Simulation summary

wurtzite GaN in P63mc, Mn on Ga's site, charge -1, spin 5/2, about C3v symmetry, nucleus: Ga with 4 N at 1.91 to 1.96 Å, 3.18 Å from the atom with the most spin, mean of 3 alike
functional: DD-PBE0 on HSE06 geometries
remark: the isotropic part lacks core polarization
isotropic hyperfine parameter a(⁶⁹Ga): 9.00 MHz
anisotropic part (A∥ − a_iso)/2 of the ⁶⁹Ga hyperfine interaction: 0.61 MHz